Calculated properties

We ran ωB97M-V/C-PCM//B3LYP-D4 with no outer waters and a literature proton hydration energy on the aqueous equilibrium [Bi(C3H4N2)(H2O)7]³⁺ ⇌ [Bi(C3H4N2)(OH)(H2O)5]²⁺ + H2O + H⁺ (ligand, in any protonation state: imidazole) (remark: the same calculation in ωB97M-V/SMD missed its lab check) and found that its pK_a at 25 °C is -5.3. We ran DLPNO-CCSD(T)/CBS//B3LYP-D4 plus ωB97M-V/SMD solvation with no outer waters and a literature proton hydration energy on the aqueous equilibrium [TeOF5]⁻ + H2O ⇌ [TeOF5(OH)]²⁻ + H⁺ (remark: the same calculation in ωB97M-V/SMD missed its lab check; the method's mean absolute error on like measurements is 4.4 log units) and found that its pK_a at 25 °C is 19.6. We ran ωB97M-V/SMD//B3LYP-D4 with no outer waters and a literature proton hydration energy on the aqueous-phase deprotonation reaction C₂H₅N₄⁺ → C₂H₄N₄ + H⁺ (ligand, in any protonation state: 3-amino-1,2,4-triazole) (remark: this method missed its lab check; the method's mean absolute error on like measurements is 3.0 log units) and found that its pK_a at 25 °C is 2.2 and its ΔG°_rxn(25 °C) is 12.7 kJ/mol. We ran LC-ωPBE-D3(BJ)/SMD//B3LYP-D4 with no outer waters and a literature proton hydration energy on the reaction [Mn(OH)₃(H₂O)₃](aq) ⇌ [Mn(OH)₄(H₂O)₂]⁻(aq) + H⁺(aq) (remark: the same calculation in ωB97M-V/SMD missed its lab check; the method's mean absolute error on like measurements is 4.1 log units; a structure keeps a stray imaginary mode) and found that its pK_a at 25 °C is 10.7.